rMS-RPBEl predicts that W at the Ta position in zirconium tantalum carbide (Zr3Ta2C5) (space group C2/m) (1 out of 6) (remark: doubtful: it includes the strain energy of another functional's geometry) has a ΔE_sub of 1.68 eV.
mBEEF predicts that Cu substituting for Au in Hf3Au2Al (space group Fd-3m) (1 in 8) (remark: doubtful: it includes the strain energy of another functional's geometry) has a ΔE_sub of 0.75 eV.
r²SCAN+SOC predicts that Lu at the Mg position (4-fold site) in Mg2SiO4 (space group Cmc21) (1 out of 12) has a ΔE_sub of 1.98 eV.
r²SCAN+D3(BJ) predicts that vanadium at the Nb position in niobium gallium carbide (Nb3Ga2C) (space group P4132) (1 out of 12) has a ΔE_sub of 0.32 eV.
DFT-HSE06 gives Cd at the Al position in W-Al compound WAl12 (space group Im-3) (1 out of 24) a ΔE_sub of 0.90 eV.
DFT-HSE06 gives Br at the Te position (site 2 of 3) in platinum palladium telluride (PtPd3Te8) (space group C2/m) (1 out of 24) a ΔE_sub of 0.25 eV.
r²SCAN+SOC gives Y at the Mo position in molybdenum phosphide (MoP2) (space group Cmc21) (1 out of 12) (remark: doubtful: it includes the strain energy of another functional's geometry) a ΔE_sub of 0.81 eV.
DFT-PBEsol predicts that Ir at the Rh position in Heusler LiRhGa2 (1 out of 8) has a ΔE_sub of 0.30 eV.
r²SCAN+rVV10 gives Co substituting for Nb in Nb2O5 (space group P-1) (1 in 8) (remark: doubtful: it includes the strain energy of another functional's geometry) a ΔE_sub of 9.06 eV.
r²SCAN+SOC predicts that Bi at the Ge position in GeSi4C4Sn (space group Cm) (1 out of 5) (remark: doubtful: it includes the strain energy of another functional's geometry) has a ΔE_sub of 2.08 eV.
vdW-DF-C09 gives Sn substituting for Sb (next to 1 Ga and 3 In) in In2Ga6As5Sb3 (space group P3m1) (1 in 9) (remark: doubtful: it includes the strain energy of another functional's geometry) a ΔE_sub of 0.28 eV.
MACE-MPA-0 (machine-learned potential) gives Pd substituting for Ru in RuO2 (space group Pa-3) (1 in 8) a ΔE_sub of 1.34 eV.